wolframite nickel tungsten oxide(001) slab, 9.8 Å thick film by DFT (r2SCAN) => electron affinity 5.4 eV
rhombohedral GeSiCSn(11-20) slab in R3m, No. 160, 3.7 Å thick film by DFT (PBE) => electron affinity 4.2 eV